Calculated properties

Task: estimate the DFT-r2SCAN result for NaCaTa2O6 in R32.
Answer: root-mean-square Fermi velocity 5.76 10⁵ m/s, plasma frequency along a 3.72 eV, plasma frequency along b 3.72 eV and plasma frequency along c 3.88 eV

Q: What does DFT-r2SCAN give for tetragonal Mg4In2N in I41/amd?
A: The root-mean-square Fermi velocity is 8.52 10⁵ m/s, the plasma frequency along a is 4.45 eV, the plasma frequency along b is 4.45 eV and the plasma frequency along c is 1.67 eV.

Q: What does DFT-r2SCAN give for L21 AgAuZn2?
A: The root-mean-square Fermi velocity is 14.87 10⁵ m/s, the plasma frequency along a is 9.28 eV, the plasma frequency along b is 9.28 eV and the plasma frequency along c is 9.28 eV.

Task: estimate the DFT-r2SCAN result for tetragonal Sc3TiNi4 in P4/mmm.
Answer: root-mean-square Fermi velocity 4.50 10⁵ m/s, plasma frequency along a 5.43 eV, plasma frequency along b 5.43 eV and plasma frequency along c 2.88 eV

Q: What does DFT-r2SCAN give for cubic Ba3As4O12 in Im-3m?
A: The root-mean-square Fermi velocity is 9.27 10⁵ m/s, the plasma frequency along a is 3.62 eV, the plasma frequency along b is 3.62 eV and the plasma frequency along c is 3.62 eV.

Q: What does DFT-r2SCAN give for orthorhombic Hf2Ga3 in Fdd2?
A: The root-mean-square Fermi velocity is 4.51 10⁵ m/s, the plasma frequency along a is 3.24 eV, the plasma frequency along b is 2.88 eV and the plasma frequency along c is 4.31 eV.

Task: estimate the DFT-r2SCAN result for tetragonal Y2Ga3 in I4/mmm.
Answer: root-mean-square Fermi velocity 7.13 10⁵ m/s, plasma frequency along a 6.21 eV, plasma frequency along b 6.21 eV and plasma frequency along c 3.00 eV

Q: What does DFT-r2SCAN give for Mg3Rh4Sb in R-3m?
A: The root-mean-square Fermi velocity is 6.29 10⁵ m/s, the plasma frequency along a is 4.02 eV, the plasma frequency along b is 4.02 eV and the plasma frequency along c is 3.99 eV.